{"formula": "junction with 4 monolayers of bcc W(110) between two fcc Ir(111) electrodes", "case": "bottom/middle/top, surface cell ratio 15:14:15, ε_max = 1.8%, in-plane rotation of close-packed rows between adjacent crystals 11° (lower interface), 11° (upper interface), leads co-oriented", "xc": "DFT-r2SCAN", "remark": "an idealized interface", "net Bader charge per unit area of the lower Ir [e/nm²]": -5.2, "Q_Bader/A of the W [e/nm²]": 10.3, "Bader charge transfer per unit area, top Ir (positive when this Ir donates electrons) [e/nm²]": -5.2}
{"formula": "heterophase boundary joining fcc Ir(111) to C40-structured VSi2(0001)", "case": "stacking listed from the bottom, 3:1 coincidence supercell, up to 2% strain, close-packed rows aligned", "xc": "DFT-r2SCAN", "remark": "an idealized interface", "net Bader charge per unit area of the lower Ir [e/nm²]": -8.8, "net Bader charge per unit area of the upper VSi2 [e/nm²]": 8.8}
{"formula": "fcc Ir(111) / Rh2Si-terminated MnP-type RhSi(101) junction", "case": "stacking listed from the bottom, 12:3 coincidence supercell, up to 1.8% strain, close-packed rows aligned", "xc": "DFT-r2SCAN", "remark": "an idealized interface", "net Bader charge per unit area of the lower Ir [e/nm²]": -5.5, "net Bader charge per unit area of the upper RhSi [e/nm²]": 5.5}